DFT results

* baddeleyite-type TaNO, Mo(Ta) center, 1 in 8: DFT (PBE) (remark: doubtful) maximum local spin moment 0.449 μB